crystal & system & theory & remark & result \\
\hline
bond scission in CH$_{3}$NC* to give CH$_{3}$N* and C* on the C49-TiSi$_{2}$(021) slab terminated by Si atoms (bulk cell with a < c < b) & - & RPBE//rev-vdW-DF2 & not checked against measurements & energy change of the surface reaction, each species adsorbed on its own -1.06 eV \\
otherwise adsorbate-free Si(001)-(2×1) & reaction AlCl2* → AlCl* + Cl* (decomposition of an adsorbed fragment; the group's Cl moves to a surface Si atom that is two bonds from its site, and its Al atom bonds to a surface Si atom that is three or more bonds from its site) at the two atoms of one dimer (Si-AlCl2 and Si-Cl), 2.36 nm² slab cell & r²SCAN+rVV10 & not checked against measurements; the initial surface has a lower form; the surface rearranged as it relaxed & reaction energy (ΔE$_{rxn}$) -0.02 eV; reaction energy for forming the product at the most favorable site found -0.76 eV \\
amorphous HfO2 with 6.7 OH per nm² & reaction O-H* + HfCpCl3 → O-Hf(C5H5)Cl2* + HCl (HfCpCl3 = trichloro(cyclopentadienyl)hafnium) at a full inhibitor layer of (dimethylamino)trimethylsilane (bound by SiMe3(NMe2) + H* → SiC3H9* + C2H7N; 2.5 per nm²), 1.19 nm² cell & ωB97M-V//r²SCAN+rVV10 & not checked against measurements; one patch of a glass that a learned potential made & E(separated products) − E(separated reactants) -0.18 eV \\
surface reaction AlH$_{3}$(ads) + CuI(ads) → AlH$_{3}$I(ads) + Cu(ads) on Al-terminated θ-CuAl$_{2}$(001) & - & r²SCAN+rVV10//rev-vdW-DF2 & this method puts whole depositions too far uphill; the surface itself rearranges & energy change of the surface reaction, each species adsorbed on its own -0.09 eV \\